Simulation summary

BaMg5Bi4 (P-3m1, no. 164) by r2SCAN+rVV10 with the gap of HSE06, with independent particles -> film's extinction coefficient k at 193 nm 2.03, film's refractive index n at 193 nm 0.73, thickness for an optical density of 3 at 193 nm 57 nm
Na2Er2B2TeO10 (P21/c) by r2SCAN with the gap of HSE06, with independent particles -> film's extinction coefficient k at 193 nm 0.28, film's refractive index n at 193 nm 1.97